Simulation summary

When MgZnO2 (C2/m, no. 12) ((001) plane strained biaxially by -1.5%) is calculated with DFT-r2SCAN, the CBM effective mass is 0.31 m_e. When PbSO3 (P21/m, no. 11) (under +1.2% shear between [010] and [100]) is calculated with DFT-PBEsol, the CBM effective mass is 0.70 m_e. When YInTi2O7 (Imma) is calculated with DFT-r2SCAN, the CBM effective mass is 0.43 m_e. When C12H14N4O6Hg (P-1, no. 2) (cell parameters taken from C12H14N4O6Zn) is calculated with PBEsol+D3, the CBM effective mass is 1.90 m_e. When Rb2PdH6 (Fm-3m, no. 225) ((001) plane strained biaxially by +1%) is calculated with DFT-HSE06 (remark: doubtful), the CBM effective mass is 0.68 m_e. We ran GLLB-SC on B4SbAsP2 (Pm, no. 6) and found that its CBM effective mass is 0.31 m_e. We ran AM05 on Mg2SnGeP4 (I-4) and found that its CBM effective mass is 0.15 m_e. We ran AK13 on ZnGeO3 ilmenite (under +0.75% shear between [0001] and [1-100]) and found that its CBM effective mass is 0.30 m_e. When Al5N3As2 (C2, no. 5) is calculated with TASK (remark: doubtful), the CBM effective mass is 0.29 m_e. We ran optB88-vdW on SiC (P3m1, no. 156) and found that its CBM effective mass is 0.36 m_e. Experimentally, SiC (α, P63mc) has an electron mass of 0.6 m_e (averaged effective mass). When CaHF (Pmmn) is calculated with DFT-PBEsol, the CBM effective mass is 0.70 m_e. We ran r2SCAN+D4 on C5H4O3 (P21/c) (at 4 GPa) and found that its CBM effective mass is 2.33 m_e. We ran DFT-HSE06 on SnCdSeTe (P63mc, no. 186) (cell parameters taken from SnZnSeTe) (remark: doubtful) and found that its CBM effective mass is 0.40 m_e. When CsK2Au3Sb2 (R-3m) is calculated with PBEsol+D3, the CBM effective mass is 0.11 m_e. When C8H8OS2 (P-1, no. 2) is calculated with PBEsol+D3(BJ) (remark: doubtful), the CBM effective mass is 6.27 m_e. When Al2NP (Pmn21, no. 31) is calculated with sX-LDA (remark: doubtful), the CBM effective mass is 0.37 m_e. We ran mBEEF on KAlSiO4 (I-4, no. 82) ((001) plane strained biaxially by -1%) and found that its CBM effective mass is 0.54 m_e. When Cs2CuBrCl6 (I4/mmm, no. 139) is calculated with DFT-HSE06, the CBM effective mass is 0.63 m_e. We ran HSE12s on CdMgSe2 (Cmc21) and found that its CBM effective mass is 0.16 m_e. When HgMoO4 (C2/c, no. 15) is calculated with vdW-DF, the CBM effective mass is 0.82 m_e. We ran DFT-r2SCAN on BaPdO3 (P63/mmc, no. 194) and found that its CBM effective mass is 1.06 m_e. We ran DFT-HSE06 on NaLaIn2I6 (R3) (-3% uniaxial strain along [0001]) (remark: doubtful: two programs disagree under PBEsol) and found that its CBM effective mass is 1.55 m_e. We ran HISS on Sr3As2 (P-3m1, no. 164) and found that its CBM effective mass is 0.42 m_e. We ran DFT-r2SCAN on AgGa2S3Br (Cm) and found that its CBM effective mass is 0.26 m_e.